DFT results

| Crystal | Symmetry | Method | Total magnetic moment per atom [μB per atom] |
|---|---|---|---|
| RhBi2 | I4/mmm, No. 139 | r²SCAN+rVV10 | 0.00 |